First-principles data

Task: estimate the r²SCAN with spin–orbit coupling result for electron transport in BaN6 (P2_1/m, No. 11).
Answer: Seebeck coefficient α for a doping density of 1e+18/cm³ at 300 K -562 μV/K, Seebeck coefficient α for a doping density of 1e+19/cm³ at 300 K -364 μV/K, Seebeck coefficient α for a doping density of 1e+20/cm³ at 300 K -174 μV/K and Seebeck coefficient α for a doping density of 1e+21/cm³ at 300 K -33 μV/K

Q: What does r²SCAN give for Ag2LaSrGe2 (P-3m1, No. 164)?
A: The plasma frequency is 2.9 eV, the root-mean-square Fermi velocity is 0.42 ×10⁶ m/s, the sum of the spin-up and spin-down DOS at the Fermi energy is 0.46 per eV per atom, the electron–phonon coupling constant λ is 0.38, the transport e-ph coupling strength (λtr) is 0.40 and the median phonon energy weighted by α_tr²F(ω)/ω is 11 meV.

Task: estimate the r²SCAN result for V3S4 (P6_3/m, No. 176).
Answer: orientation-averaged linear CTE (1000 K) 13.8 ppm/°C and orientation-averaged linear CTE (1300 K) 13.9 ppm/°C

Task: estimate the r²SCAN+rVV10 result for Rh2Te2IBr (Cm, No. 8).
Answer: Rh phonon band center 170 cm^-1, Te phonon band center 136 cm^-1, I phonon band center 103 cm^-1 and Br phonon band center 115 cm^-1